Computed values

Within r²SCAN with the RPA's correction, the neutral Hf vacancy in ordered Hf0.5Ti0.5N [R-3m] is found to have a RPA-corrected E_f(V_X) for the least electronegative element X of 2.46 eV.
Within r²SCAN with the RPA's correction, the neutral Mo vacancy in molybdenum carbide (Mo5C2) [C2/c] is found to have a RPA-corrected E_f(V_X) for the least electronegative element X of 3.10 eV.